First-principles data

Zr4NbTe4 [I4/m] | DFT (r2SCAN) | Bader volume averaged over Zr sites: 16.6 Å3 | Bader volume averaged over Nb sites: 20.2 Å3 | Bader volume averaged over Te sites: 34.3 Å3
AgPdS2O8 [P-1, no. 2] | hybrid DFT (HSE06) | theoretical min. direct gap: 2.28 eV
Cs2GeP2 [Ibam, no. 72] | r²SCAN+rVV10 | enthalpy of formation: -0.53 eV atom⁻¹
InLi3F6 [P2_1/c, no. 14] | DFT (r2SCAN) | volume: 10.6 Å^3/atom
CaPt2Zn3 [P6/mmm] | DFT (r2SCAN) | magnitude of the Zn quadrupole coupling constant: 28.1 MHz | highest NQR transition frequency for Zn: 8.13 MHz
SnAu6Cu2 [C2/m, no. 12] | DFT (r2SCAN) | shear modulus G: 15.8 GPa | elastic modulus (E): 45.1 GPa | Poisson's ratio ν: 0.43 | ρ: 15.5 g/cm³ | bulk modulus under hydrostatic loading: 97.2 GPa | universal anisotropy: 9.1
krieselite (Al2GeO4F2) | DFT (r2SCAN) | 2p orbital population per O atom (occupied states): 5.1 | occupied O 2p band center relative to the valence band maximum: -2.50 eV | 2p orbital population per F atom (occupied states): 5.7 | occupied F 2p band center relative to the valence band maximum: -3.87 eV
Zn5Au4Pd [P4/mmm, no. 123] | DFT (r2SCAN) | interband part of Im ε(ω) at a photon energy of 0.5 eV: 80 | interband part of Im ε(ω) at a photon energy of 0.75 eV: 29 | interband part of Im ε(ω) at a photon energy of 1 eV: 11 | interband part of Im ε(ω) at a photon energy of 1.25 eV: 6.7 | interband part of Im ε(ω) at a photon energy of 1.5 eV: 4.3 | interband part of Im ε(ω) at a photon energy of 2 eV: 4.8
Zn2Ca3Si2 [C2/m, no. 12] | DFT (r2SCAN) | absorption cross section per unit volume of a small sphere in water from 400 to 700 nm: 17 μm²/μm³ | absorption cross section per unit volume of a small sphere in water from 700 to 1350 nm: 7.8 μm²/μm³
Ni9Ti2Y [P4/mmm, no. 123] | DFT (r2SCAN) | interband part of Im ε(ω) at a photon energy of 3 eV: 23 | interband part of Im ε(ω) at a photon energy of 5 eV: 7.1
Mg2RuAl3 [P63/mmc] | DFT (r2SCAN) | average Mg Bader charge: 1.58 e | average Ru Bader charge: -4.45 e | average Al Bader charge: 0.43 e
IrClF4 [P21] | r²SCAN+rVV10 | electron effective mass mn* (density of states): 11 m_e | NC (300 K): 9.6e+20 cm^-3 | energy difference from the first conduction band to the next with the same spin: 0.00 eV | mh*: 2.5 m_e | valence band DOS mass: 3.8 m_e | NV (300 K): 1.8e+20 cm^-3
MgGe2Te3 [Immm, no. 71] | r²SCAN+rVV10 | electric field gradient Vzz at Mg: 0.04 ×10²¹ V/m² | ηQ(Mg): 0.85 | magnitude of the Mg quadrupole coupling constant: 0.193 MHz | highest NQR transition frequency for Mg: 0.052 MHz | electric field gradient Vzz at Ge: -1.98 ×10²¹ V/m² | ηQ(Ge): 0.24
Sn2Pt2Mg [Pmmn, no. 59], Mössbauer hyperfine parameters of 119Sn | DFT (r2SCAN) | average Mössbauer isomer shift (IS) referenced to CaSnO3 or SnO2: 1.73 mm/s
KGd(SO4)2·H2O [P2_1/c, no. 14] | DFT (r2SCAN) | hole mass along an axis tilted 2° from [101]: 29 m_e | effective hole mass parallel to b: 30 m_e
InMgYSr [P4mm, no. 99] | DFT (r2SCAN) | saturation magnetisation μ_0M_s: 0.013 T | Fermi-level spin polarization: -7 %
CaLa2MgFe [P4/mmm] | DFT (r2SCAN) | 3d-projected local density of states at the Fermi level per eV per calcium atom: 0.42 | 5d-projected local density of states at the Fermi level per eV per lanthanum atom: 0.71 | 4f-projected local density of states at the Fermi level per eV per lanthanum atom: 0.075 | 3d-projected local density of states at the Fermi level per eV per iron atom: 0.47
Rb2NbSBr5 [I4mm] | r²SCAN+rVV10 | energy above the convex hull: 0.0 meV atom⁻¹ | crystal binding energy relative to isolated atoms: 3.60 eV atom⁻¹ | ρ: 4.12 g/cm³
Ag4Cu [C2/m, no. 12] | DFT (r2SCAN) | volume: 16.1 Å^3/atom
GaIr4Sc3 [R-3m, no. 166] | DFT (r2SCAN) | volume: 15.8 Å^3/atom
Ti4Ca3SrO12 [Pm, no. 6] | DFT (r2SCAN) | electric field gradient Vzz at Sr: -3.61 ×10²¹ V/m² | ηQ(Sr): 0.83 | magnitude of the Sr quadrupole coupling constant: 26.6 MHz | highest NQR transition frequency for Sr: 4.18 MHz
In4Ir4Gd16O [F-43m, no. 216] | DFT (r2SCAN) | saturation magnetisation μ_0M_s: 0.28 T | Fermi-level spin polarization: 3 %
MgRb2Po2 [Ibam, no. 72] | r²SCAN shifted to the HSE06 gap with spin–orbit coupling | long-wavelength limit of the optical refractive index n∞: 2.25 | high-frequency relative permittivity: 5.08 | 589 nm refractive index: 2.53 | birefringence Δn at long wavelengths: 0.070 | birefringence value (Δn) at λ = 589 nm: 0.089 | photon energy at which the direct absorption coefficient reaches 1 μm⁻¹: 1.80 eV
Cs2RbIrBr6 [Fm-3m] | r²SCAN+rVV10 | VB1–VB2 splitting: 0.00 eV